Computed values

GGA-PBEsol gives ordered Sn₂.₅Ge₀.₅N₄ (Pm, #6) (remark: doubtful: the cell and its end members may not have kept one structure) a mixing energy relative to Ge₃N₄ and Sn₃N₄ in the P63/m structure of 29.02 meV/atom.